reaction Ru(acac)2(CO)* → Ru(acac)2* + CO* on Al-terminated RuAl(100), acac: acetylacetonate / harmonic transition-state theory on r2SCAN+rVV10//rev-vdW-DF2 (remark: the same calculation in rev-vdW-DF2 missed its lab check on barriers; the saddle has no imaginary mode on a rigid slab) / log10 of the forward rate constant in s⁻¹ (200 °C) -4.3 / log10 of the forward rate constant in s⁻¹ (300 °C) -1.4 / log10 of the forward rate constant in s⁻¹ (400 °C) 0.7 / log10 of the backward rate constant in s⁻¹ (300 °C, per site at unit coverages) 5.7
ALD surface step NH3* + O* → NH2* + OH* on Rh(111) with 9.9 nm⁻² of preadsorbed O, slab cell with a surface area of 1.01 nm² / harmonic transition-state theory on r2SCAN+rVV10//rev-vdW-DF2 (remark: the same calculation in rev-vdW-DF2 missed its lab check on clean surfaces' barriers; the layer rearranges into a higher form than its reference, and a lower one may exist; the search may have missed a lower arrangement of the layer; the slab's lower magnetic state isn't used) / log10 of the forward rate constant in s⁻¹ (200 °C, per site at unit coverages) -0.4 / log10 of the forward rate constant in s⁻¹ (300 °C, per site at unit coverages) 2.0 / log10 of the forward rate constant in s⁻¹ (400 °C, per site at unit coverages) 3.7 / log10 of the backward rate constant in s⁻¹ (300 °C, per site at unit coverages) 6.5
reaction Mo(acac)3* + H* → Mo(acac)2* + Hacac* on Mo(110), Hacac: acetylacetone (enol), acac: acetylacetonate / harmonic transition-state theory on rev-vdW-DF2 (remark: this method missed its lab check on barriers; the saddle is only one stage's, and another may be higher; a much lower path may exist; DFT didn't follow the whole path) / log10 of the forward rate constant in s⁻¹ (200 °C, per site at unit coverages) -9.1 / log10 of the forward rate constant in s⁻¹ (300 °C, per site at unit coverages) -4.9 / log10 of the forward rate constant in s⁻¹ (400 °C, per site at unit coverages) -2.0 / log10 of the backward rate constant in s⁻¹ (300 °C, per site at unit coverages) -3.1
surface reaction CH2NC(CH3)NC_ads → CHNC(CH3)NC_ads + H_ads on CoSi(100), Co/Si termination / harmonic transition-state theory on optB88-vdW//rev-vdW-DF2 (remark: the same calculation in rev-vdW-DF2 missed its lab check on barriers) / log10 of the forward rate constant in s⁻¹ (200 °C) 5.3 / log10 of the forward rate constant in s⁻¹ (300 °C) 6.6 / log10 of the forward rate constant in s⁻¹ (400 °C) 7.6 / log10 of the backward rate constant in s⁻¹ (300 °C, per site at unit coverages) 9.3